DFT results

MS1 predicts that CoNbHfSi2 (C2/m, #12) has a density of states within about 0.4 eV of the Fermi level of 0.535 states/eV per atom.
r²SCAN+rVV10 gives Mn_{Si} (site 2 of 3) in pentaniobium trisilicide (Nb5Si3) (Fmmm, #69) (1-in-12 replacement) a density of states within about 0.4 eV of the Fermi level of 0.398 states/eV per atom, a spin polarisation near the Fermi level of -8.19 %, a net spin moment of the cell of 3.85 μB and a largest spin moment on one atom of 3.225 μB.
DFT-r2SCAN gives Ga6AuPd5Mg3Ca3 (C2/m, #12) (short dopant–dopant distance) a density of states within about 0.4 eV of the Fermi level of 0.381 states/eV per atom.
DFT-r2SCAN predicts that V_{Y}^× (next to 3 Ge and 3 Te) in Y6Ge2BiTe3 (C2/m, #12) (periodic cell with 36 atoms) has a density of states within about 0.4 eV of the Fermi level of 0.220 states/eV per atom.
DFT-PBEsol predicts that Ca_{La} (next to 4 Pd and 8 Si) in PdLa2Si3 (Fmmm, #69) (1-in-8 replacement) has a density of states within about 0.4 eV of the Fermi level of 0.429 states/eV per atom.
optB88-vdW predicts that V_{W}^× (site 1 of 2) in TiW2Si2C5 (P3m1, #156) (periodic cell with 40 atoms) has a density of states within about 0.4 eV of the Fermi level of 0.368 states/eV per atom.
optB88-vdW gives C15 V2Ta a density of states within about 0.4 eV of the Fermi level of 1.328 states/eV per atom.
DFT-HSE06 predicts that NiCu3Te4 (P-43m, #215) has a density of states within about 0.4 eV of the Fermi level of 0.526 states/eV per atom.